{"compound": "Ga4 In1 P3 Sb2", "space_group": "Cm", "method": "GAM", "volume [Å³/atom]": 26}
{"compound": "Al2 As2 In1 N1", "space_group": "P3m1", "system": "(0001) in-plane biaxial strain of +1.5%", "method": "SCAN0", "volume [Å³/atom]": 20}
{"compound": "Ca1 Cl1 In1 S1", "space_group": "R3m", "method": "LDA", "volume [Å³/atom]": 26}
{"compound": "Br3 I1 Na4", "space_group": "Pm-3m", "method": "SG4", "volume [Å³/atom]": 28}